formula	symmetry	case	method	density of states N(E) averaged over approximately E_F ± 0.2 eV [states/eV per atom]
FeN2	Pnnm	(010) surface, 11.4 Å film	r2SCAN+rVV10	0.427